Computed values

Calculations on MgTiN2(11-20) surface (space group #166) (4.5 Å thin film) with HISS yield a calculated band gap of 1.51 eV.
With PBEsol+DMFT, we obtain for ReFeP(010) surface (space group #62) (7.5 Å thin film) a calculated band gap of 0.00 eV.